According to HSE06 on r2SCAN geometries, an In atom (bonded to 5 O; 3.74 Å from the defect) at an O vacancy with one H 2.3 Å away (charge -1; as H on metal; the missing O was bonded to 2 In and 1 Zn; the metals nearest to the vacant site are In at 1.6 Å, In at 1.8 Å, Zn at 2.3 Å, Zn at 2.8 Å and Zn at 3.3 Å) in amorphous mixed oxide of indium, gallium and zinc in the atomic proportions 2:1:2 (remark: such values missed their lab check, which had only other elements; a learned potential made the glass; metals trap two of the electrons, and in HSE06 such forms are almost never as stable as charge +1) has a quadrupole coupling C_Q of ¹¹⁵In of -341 MHz.
At the r2SCAN+rVV10//rev-vdW-DF2 level, cyclo[CH₂CH₂CH₂CH₂CHCH](ads) on Ir(100) (remark: the same calculation in rev-vdW-DF2 missed its lab check on binding energies) shows a harmonic free energy of adsorption at 10 Pa (200 °C) of -0.84 eV, a harmonic free energy of adsorption at 10 Pa (300 °C) of -0.56 eV and a harmonic free energy of adsorption at 10 Pa (400 °C) of -0.29 eV.
According to hybrid DFT (HSE06), C on O's site next to Nb on Zr's site in monoclinic ZrO2 (space group P21/c) (charge -2, spin 1/2, on the O site with 4 Zr at a mean 2.21 Å, about C1 symmetry, nucleus: O with 3 Zr at 2.14 to 2.25 Å and 1 Nb at 2.20 Å, 2.2 Å from the atom with the most spin) has a principal ¹⁷O hyperfine value (smallest in size) of 1.03 MHz, a principal ¹⁷O hyperfine value (middle in size) of 3.03 MHz, a principal ¹⁷O hyperfine value (largest in size) of -10.1 MHz and a core-polarization part of the isotropic ¹⁷O hyperfine coupling of 1.59 MHz.
At the PBE0-D3(BJ)//ωB97X-D3(BJ) level, the gas-phase conversion of TiF₄ to Ti(CH₃CH₂O)F₃ via protonolysis by CH₃CH₂OH with release of HF (remark: the same calculation in ωB97M-V missed its lab check on activation energies; the saddle lies below the separated products) shows an activation enthalpy at 298 K (from separated reactants, singlet path) of 12.0 kJ/mol.
At the RPBE on r2SCAN geometries level, K on V's site in VN (space group P-6m2) (rich limits set by the pure elements or spontaneous vacancies, ignoring other compounds) (remark: not checked against measurements; a structure wasn't relaxed in its final electronic state) shows a solution energy (V-rich, K from bulk K) of 9.66 eV and a solution energy (N-rich, K from bulk K) of 7.72 eV.
At the LAK on r2SCAN geometries level, an O atom (bonded to 4 In; 2.95 Å from the defect) at an O vacancy (charge +2; the missing O was bonded to 2 In and 2 Zn; nearest metals Zn at 1.7 Å, In at 2.2 Å, In at 2.3 Å, Zn at 2.9 Å and Zn at 3.2 Å) in amorphous In-Zn oxide (In:Zn = 1:2) (remark: such values missed their lab check; a learned potential made the glass) shows a quadrupole coupling C_Q of ¹⁷O of 1.60 MHz.
According to hybrid DFT (HSE06), a Mg_C-Hᵢ pair in diamond (carbon) (charge +1, spin 1, about C3v symmetry, nucleus: C with 4 C at 1.50 to 1.55 Å, 2.34 Å from the atom with the most spin, mean of 3 alike) has a principal ¹³C hyperfine value (smallest in size) of 5.89 MHz, a principal ¹³C hyperfine value (middle in size) of 6.08 MHz, a principal ¹³C hyperfine value (largest in size) of 11.5 MHz and a core-polarization part of the isotropic ¹³C hyperfine coupling of -1.71 MHz.
According to r2SCAN on HSE06 geometries, Be on Al's site next to interstitial H in wurtzite AlN (space group P63mc) (charge -1, spin 1/2, about Cs symmetry, nucleus: N with 1 Be at 1.86 Å, 3 Al at 1.87 to 1.91 Å and 1 H at 2.01 Å, 2.01 Å from the atom with the most spin, mean of 2 alike) (remark: this charge is never the stable one) has a quadrupole coupling eQVzz/h of ¹⁴N of 0.36 MHz and a net spin on the atom (in its Voronoi cell) of 0.090 electrons.
At the DFT (r2SCAN) level, an O atom (bonded to 1 In, 1 Ga and 1 Zn; 3.15 Å from the defect) at interstitial H (charge -1; as H on metal; nearest metals Zn at 1.7 Å, Ga at 1.9 Å, Ga at 2.8 Å, In at 2.8 Å and Zn at 2.9 Å) in amorphous mixed oxide of indium, gallium and zinc in the atomic proportions 1:3:6 (remark: such values missed their lab check; a learned potential made the glass; usually not the lowest form at this charge) shows a quadrupole coupling C_Q of ¹⁷O of 5.28 MHz and a field-gradient asymmetry η of 0.16.
According to r2SCAN+rVV10//rev-vdW-DF2, the reaction O2* → 2 O* on Ru(10-15) precovered with 2.2 tmm per nm² (1.35 nm² cell, tmm: trimethylenemethane) (remark: the same calculation in rev-vdW-DF2 missed its lab check on clean surfaces' barriers; the layer rearranges into a lower form than its reference; an adsorbed state may be short-lived; it may split as it lands; counts from the reactant's rearranged layer; the search may have missed a lower arrangement of the layer; no saddle was found on the path) has an energy of the proposed path's top above the adsorbed reactant of 0.00 eV.
According to RPBE//rev-vdW-DF2, CH2 adsorbed on Si-terminated MnP-type RhSi(011) (axes b < a < c) precovered with 8.8 CH3 per nm² (A = 1.58 nm²) (remark: the same calculation in rev-vdW-DF2 missed its lab check on clean surfaces; the layer has a lower arrangement that the search missed; the search may have missed a lower arrangement of the layer) has a formation energy (against CH4(g) and H2(g)) of 2.36 eV.
At the DFT (r2SCAN) level, monolayer CuScP₂Se₆ in the CuInP₂S₆ structure (dipole-up state, relaxation started from a polar geometry) (remark: not checked against measurements; another form is lower than the polar one) shows a lattice constant of 6.442 Å, a thickness between its outer atomic planes of 3.52 Å, an out-of-plane 2D polarization (positive upward) of 4.52 pC/m and an electrostatic potential step (vacuum above minus below) of 0.510 V.
According to hybrid DFT (HSE06), N on O's site next to a vacancy of O in HfSiO4 (space group I41/amd) (in the lowest form on its migration path) (remark: a rival form or path lies close; not checked against measurements) has a relaxation volume (charge -1, Fermi level at the valence band top) of -0.5 Å³ and a relaxation volume (charge -1, Fermi level at the conduction band bottom) of -4.5 Å³.
At the r2SCAN on HSE06 geometries level, Cr on Al's site in alpha-Al2O3 (space group R-3c) (charge +1, spin 1, about C1 symmetry, nucleus: Al with 6 O at 1.83 to 2.01 Å, 2.83 Å from the atom with the most spin, mean of 2 alike) (remark: the isotropic part lacks core polarization) shows an isotropic ²⁷Al hyperfine coupling a of 5.08 MHz and an axial ²⁷Al hyperfine coupling b (A∥ = a + 2b) of 0.98 MHz.
At the LAK on r2SCAN geometries level, a Zn atom (bonded to 4 O; 2.59 Å from the defect) at an O vacancy with one H 4.1 Å away (charge -1; as H on metal; the missing O was bonded to 1 In and 3 Zn; the metals nearest to the vacant site are In at 1.4 Å, Zn at 1.8 Å, Zn at 2.1 Å, Zn at 2.7 Å and Zn at 3.3 Å) in indium zinc oxide (amorphous, 1 In per 3 Zn) (remark: such values missed their lab check; a learned potential made the glass; it may ionize in a larger cell; metals trap two of the electrons, and in HSE06 such forms are almost never as stable as charge +1; the sign means little, as η is near 1) shows a quadrupole coupling C_Q of ⁶⁷Zn of 23.4 MHz.
According to DFT (r2SCAN), an O atom (bonded to 4 Zn; 3.13 Å from the defect) at an O vacancy holding one H (charge +1; as H on metal; the missing O was bonded to 1 Ga and 2 Zn; nearest metals Ga at 1.7 Å, Zn at 1.9 Å, Zn at 2.1 Å, Ga at 3.2 Å and Zn at 3.2 Å) in amorphous Ga-Zn oxide (Ga:Zn = 1:5) (remark: such values missed their lab check; a learned potential made the glass) has a quadrupole coupling C_Q of ¹⁷O of -1.32 MHz and a field-gradient asymmetry η of 0.27.